Crystal	Symmetry	Method	Remark	Result
tetragonal iron mononitride	I4/mmm	SevenNet-l3i5 (machine-learned potential)	-	frequency of the highest optical mode at Γ in the computed cell 223.9 cm-1
CuHg2GaSe3S	Cm	DFT-r2SCAN	-	frequency of the highest optical mode at Γ in the computed cell 302.8 cm-1
orthorhombic Rb$_3$KCl$_4$F$_4$	Amm2	DFT-HSE06	-	frequency of the highest optical mode at Γ in the computed cell 484.4 cm-1; enthalpy of mixing ΔH$_{mix}$ from the I4/mmm end members RbClF and KClF 3.476 meV/atom
orthorhombic Al$_2$In$_2$P$_3$As	Cmm2	DFT-PBEsol	-	frequency of the highest optical mode at Γ in the computed cell 405.7 cm-1
tetragonal Pt$_2$B	P4/mmm	SevenNet-l3i5 (machine-learned potential)	-	frequency of the highest optical mode at Γ in the computed cell 241.4 cm-1
monoclinic Zn$_3$AgKS$_2$O$_2$	Cm	DFT-r2SCAN	-	frequency of the highest optical mode at Γ in the computed cell 553.8 cm-1
CsLi3Br4	Pm-3m	AM05	-	frequency of the highest optical mode at Γ in the computed cell 177.2 cm-1
orthorhombic Ir$_3$Fe	Fmmm	DFT-r2SCAN	doubtful	frequency of the highest optical mode at Γ in the computed cell 228.0 cm-1
Ag2HgGeTe2S2	C2	DFT-PBEsol	-	frequency of the highest optical mode at Γ in the computed cell 345.6 cm-1; enthalpy of mixing ΔH$_{mix}$ from the I$\bar{4}$2m end members Ag$_2$HgGeS$_4$ and Ag$_2$HgGeTe$_4$ 10.69 meV/atom
triclinic Au$_4$Mg$_2$SeS$_7$	P1	DFT-HSE06	-	frequency of the highest optical mode at Γ in the computed cell 381.5 cm-1; enthalpy of mixing ΔH$_{mix}$ from the I41/a end members MgAu$_2$Se$_4$ and MgAu$_2$S$_4$ 1.950 meV/atom
monoclinic NbTaSr$_2$O$_7$	Cm	DFT-HSE06	-	frequency of the highest optical mode at Γ in the computed cell 891.5 cm-1; enthalpy of mixing ΔH$_{mix}$ from the C2/m end members Sr$_2$Nb$_2$O$_7$ and Sr$_2$Ta$_2$O$_7$ 0.263 meV/atom
SnSe	I4/m	rVV10	-	frequency of the highest optical mode at Γ in the computed cell 188.4 cm-1